We ran r2SCAN on HSE06 geometries on Cl on O's site in cubic Y2O3 [Ia-3] (charge 0, spin 1/2, about C1 symmetry, nucleus: Y with 5 O at 2.18 to 2.44 Å and 1 Cl at 2.64 Å, with the most spin) (remark: hardly checked against measurements for such a metal; the orbital term is left out, and may be large; the isotropic part lacks core polarization) and found that its isotropic hyperfine constant a of yttrium-89 is -83.0 MHz and its Y-89 axial HFCC b (A∥ = a_iso + 2b) is -4.90 MHz.
When Ta on Hf's site next to Y on Hf's site in monoclinic HfO2 [P21/c] (charge +1, spin 1/2, about C1 symmetry, nucleus: Y with 7 O at 2.16 to 2.37 Å, part of the defect, 2.37 Å from the atom with the most spin) is calculated with DD-PBE0 on HSE06 geometries (remark: the isotropic part lacks core polarization), the isotropic hyperfine constant a of yttrium-89 is 2.44 MHz and the Y-89 axial HFCC b (A∥ = a_iso + 2b) is -0.25 MHz.